DFT results

At the transition-state theory on r2SCAN-D4//PBE0-D3(BJ) level, the gas-phase reaction InH2(iBu) → InH3 + Me2C=CH2 (remark: not checked against measurements) shows a base-10 logarithm of the high-pressure limiting rate constant (in s⁻¹) at 200 °C of 0.5, a base-10 logarithm of the high-pressure limiting rate constant (in s⁻¹) at 300 °C of 2.7 and a base-10 logarithm of the high-pressure limiting rate constant (in s⁻¹) at 400 °C of 4.3. At the transition-state theory on ωB97M-V//PBE0-D3(BJ) level, the gas-phase reaction SeH(SMe) → Se + MeSH (remark: not checked against measurements; the saddle lies below the separated products; the products need a change of spin) shows a base-10 logarithm of the high-pressure limiting rate constant (in s⁻¹) at 200 °C of -3.7, a base-10 logarithm of the high-pressure limiting rate constant (in s⁻¹) at 300 °C of -0.5 and a base-10 logarithm of the high-pressure limiting rate constant (in s⁻¹) at 400 °C of 1.5. According to transition-state theory on PBE0-D3(BJ), the gas-phase reaction Zr(NMe2)3(OEt) → ZrH(NMe2)3 + MeCHO (remark: not checked against measurements; the saddle lies below the separated products) has a base-10 logarithm of the high-pressure limiting rate constant (in s⁻¹) at 200 °C of -11.1, a base-10 logarithm of the high-pressure limiting rate constant (in s⁻¹) at 300 °C of -6.9 and a base-10 logarithm of the high-pressure limiting rate constant (in s⁻¹) at 400 °C of -3.9. According to transition-state theory on PBE0-D3(BJ), the gas-phase reaction BCl2(NHtBu) → BCl2(NH2) + Me2C=CH2 (remark: not checked against measurements) has a base-10 logarithm of the high-pressure limiting rate constant (in s⁻¹) at 200 °C of -17.5, a base-10 logarithm of the high-pressure limiting rate constant (in s⁻¹) at 300 °C of -11.9 and a base-10 logarithm of the high-pressure limiting rate constant (in s⁻¹) at 400 °C of -8.0. According to transition-state theory on r2SCAN-D4//PBE0-D3(BJ), the gas-phase reaction SiH3(NEt2) → SiH(NEt2) + H2 (remark: not checked against measurements) has a base-10 logarithm of the high-pressure limiting rate constant (in s⁻¹) at 200 °C of -12.9, a base-10 logarithm of the high-pressure limiting rate constant (in s⁻¹) at 300 °C of -8.3 and a base-10 logarithm of the high-pressure limiting rate constant (in s⁻¹) at 400 °C of -5.0. At the transition-state theory on ωB97M(2)//PBE0-D3(BJ) level, the gas-phase reaction SiH3(OtBu) → SiH2 + tBuOH (remark: not checked against measurements) shows a base-10 logarithm of the high-pressure limiting rate constant (in s⁻¹) at 200 °C of -21.9, a base-10 logarithm of the high-pressure limiting rate constant (in s⁻¹) at 300 °C of -15.7 and a base-10 logarithm of the high-pressure limiting rate constant (in s⁻¹) at 400 °C of -11.3. At the transition-state theory on ωB97M(2)//PBE0-D3(BJ) level, the gas-phase reaction Cu(NMe2) → CuH + MeN=CH2 (remark: not checked against measurements) shows a base-10 logarithm of the high-pressure limiting rate constant (in s⁻¹) at 200 °C of -2.4, a base-10 logarithm of the high-pressure limiting rate constant (in s⁻¹) at 300 °C of 0.4 and a base-10 logarithm of the high-pressure limiting rate constant (in s⁻¹) at 400 °C of 2.4. At the transition-state theory on PBE0-D3(BJ) level, the gas-phase reaction TaH(OEt)4 → Ta(OEt)3 + EtOH (remark: not checked against measurements; the saddle lies below the separated products) shows a base-10 logarithm of the high-pressure limiting rate constant (in s⁻¹) at 200 °C of -12.2, a base-10 logarithm of the high-pressure limiting rate constant (in s⁻¹) at 300 °C of -7.7 and a base-10 logarithm of the high-pressure limiting rate constant (in s⁻¹) at 400 °C of -4.6. According to transition-state theory on CCSD(T)//PBE0-D3(BJ), the gas-phase reaction BMe2(OiPr) → BMe2(OH) + propene (remark: not checked against measurements) has a base-10 logarithm of the high-pressure limiting rate constant (in s⁻¹) at 200 °C of -15.1, a base-10 logarithm of the high-pressure limiting rate constant (in s⁻¹) at 300 °C of -10.1 and a base-10 logarithm of the high-pressure limiting rate constant (in s⁻¹) at 400 °C of -6.5. According to transition-state theory on ωB97M(2)//PBE0-D3(BJ), the gas-phase reaction W(O)HF3 → WOF2 + HF (remark: not checked against measurements) has a base-10 logarithm of the high-pressure limiting rate constant (in s⁻¹) at 200 °C of -10.4, a base-10 logarithm of the high-pressure limiting rate constant (in s⁻¹) at 300 °C of -6.2 and a base-10 logarithm of the high-pressure limiting rate constant (in s⁻¹) at 400 °C of -3.2. At the transition-state theory on ωB97M(2)//PBE0-D3(BJ) level, the gas-phase reaction BiH2(NHtBu) → BiH2(NH2) + Me2C=CH2 (remark: not checked against measurements) shows a base-10 logarithm of the high-pressure limiting rate constant (in s⁻¹) at 200 °C of -15.4, a base-10 logarithm of the high-pressure limiting rate constant (in s⁻¹) at 300 °C of -10.4 and a base-10 logarithm of the high-pressure limiting rate constant (in s⁻¹) at 400 °C of -6.8. At the transition-state theory on ωB97M(2)//PBE0-D3(BJ) level, the gas-phase reaction Ti(OiPr)4 → TiH(OiPr)3 + Me2CO (remark: not checked against measurements; the saddle lies below the separated products) shows a base-10 logarithm of the high-pressure limiting rate constant (in s⁻¹) at 200 °C of -7.8, a base-10 logarithm of the high-pressure limiting rate constant (in s⁻¹) at 300 °C of -4.0 and a base-10 logarithm of the high-pressure limiting rate constant (in s⁻¹) at 400 °C of -1.3. At the transition-state theory on r2SCAN-D4//PBE0-D3(BJ) level, the gas-phase reaction Ti(NEt2)(OMe)3 → TiH(OMe)3 + EtN=CHMe (remark: not checked against measurements; the saddle lies below the separated products) shows a base-10 logarithm of the high-pressure limiting rate constant (in s⁻¹) at 200 °C of -6.8, a base-10 logarithm of the high-pressure limiting rate constant (in s⁻¹) at 300 °C of -3.4 and a base-10 logarithm of the high-pressure limiting rate constant (in s⁻¹) at 400 °C of -1.0. According to transition-state theory on ωB97M(2)//PBE0-D3(BJ), the gas-phase reaction BH2(NHtBu) → BH2(NH2) + Me2C=CH2 (remark: not checked against measurements) has a base-10 logarithm of the high-pressure limiting rate constant (in s⁻¹) at 200 °C of -23.3, a base-10 logarithm of the high-pressure limiting rate constant (in s⁻¹) at 300 °C of -16.7 and a base-10 logarithm of the high-pressure limiting rate constant (in s⁻¹) at 400 °C of -12.0. According to transition-state theory on r2SCAN-D4//PBE0-D3(BJ), the gas-phase reaction SbH2(NEt2) → SbH + HNEt2 (remark: not checked against measurements; the products need a change of spin) has a base-10 logarithm of the high-pressure limiting rate constant (in s⁻¹) at 200 °C of -3.3, a base-10 logarithm of the high-pressure limiting rate constant (in s⁻¹) at 300 °C of -0.4 and a base-10 logarithm of the high-pressure limiting rate constant (in s⁻¹) at 400 °C of 1.7. At the transition-state theory on PBE0-D3(BJ) level, the gas-phase reaction SnH3(NH2) → SnH2 + NH3 (remark: not checked against measurements) shows a base-10 logarithm of the high-pressure limiting rate constant (in s⁻¹) at 200 °C of -8.3, a base-10 logarithm of the high-pressure limiting rate constant (in s⁻¹) at 300 °C of -4.5 and a base-10 logarithm of the high-pressure limiting rate constant (in s⁻¹) at 400 °C of -1.8.